{"formula": "Si(001) 2x1 (rest of the surface covered with Cl)", "case": "reaction C2H2(g) → C2H2* (addition to dangling bonds; one C atom bonds to each site) at the two atoms of one dimer (bare Si and bare Si), 2.36 nm² cell", "xc": "HSE06-D3(BJ)//r2SCAN+rVV10", "remark": "r2SCAN+rVV10 missed its lab check on barriers", "activation energy Ea measured from the adsorbed state [eV]": 0.01, "transition state energy ETS referenced to the non-interacting reactants [eV]": -0.83, "ΔE‡_rev [eV]": 2.54}
{"formula": "amorphous SiO2 with an OH coverage of 4.1 nm⁻²", "case": "etch step (*O)3Si(OH) + HF(g) → (*O)3SiF + H2O(g) (HF replacing OH), at a site where one Si atom starts bonded to O at 1.60, O at 1.63, O at 1.64, O at 1.64 Å, 1.45 nm² cell", "xc": "ωB97M-V//r2SCAN+rVV10 with a CCSD(T) cluster correction", "remark": "r2SCAN+rVV10 missed its lab check on barriers; one patch of a glass that a learned potential made; one site of one small amorphous model; the surface is metastable, as it has a lower form", "Ea from the adsorbed state [eV]": 1.49}
{"formula": "β-Si3N4(0001) with Cl and NH coverages of 6.0 and 6.0 nm⁻²", "case": "etch step (*N)2(*NH)SiCl + HF(g) + H2O(g) → (*N)2(*NH)SiF + HCl(g) + H2O(g) (HF replacing Cl, with H2O as the proton's relay), 1.50 nm² cell", "xc": "HSE06-D3(BJ)//r2SCAN+rVV10 with a CCSD(T) cluster correction", "remark": "r2SCAN+rVV10 missed its lab check on barriers", "Ea (from the adsorbed state) [eV]": 1.57, "transition state energy ETS referenced to the free reactants [eV]": 1.02, "activation energy of the reverse reaction starting from the adsorbed products [eV]": 2.14, "overall Ea (max. rise from any state to a later one, incl. desorption) [eV]": 1.57}
{"formula": "hydroxylated monoclinic HfO2(-111), with 2.3 terminal OH and 2.3 bridging OH per nm²", "case": "reaction O-Ta(NtBu)(NEt2)2* + H2O → O-Ta(NtBu)(NEt2)(OH)* + HNEt2 (co-reactant's ligand exchange; following O-H* + Ta(NtBu)(NEt2)3 → O-Ta(NtBu)(NEt2)2* + HNEt2; the grafted Ta is bonded to two O of the surface), 1.31 nm² cell", "xc": "HSE06-D3(BJ)//r2SCAN+rVV10", "remark": "r2SCAN+rVV10 missed its lab check on barriers; a higher saddle may lie on the way; the barrier may be largely the molecule's release from another site", "Ea from the adsorbed state [eV]": 1.15, "relative energy of the transition state (zero = separated reactants) [eV]": -0.01, "reverse barrier from an intermediate [eV]": 1.08}
{"formula": "otherwise H-covered Ge(110)", "case": "reaction GeH3SiH3(g) → GeH3* + SiH3* (dissociative adsorption) at two bonded surface atoms (bare Ge and bare Ge), 1.36 nm² cell", "xc": "RPBE//r2SCAN+rVV10", "remark": "r2SCAN+rVV10 missed its lab check on barriers; a lower path may exist", "Ea from the adsorbed state [eV]": 0.73, "relative energy of the transition state (zero = separated reactants) [eV]": 0.95, "energetic span δE, max(Ej − Ei) with state j after state i [eV]": 0.95}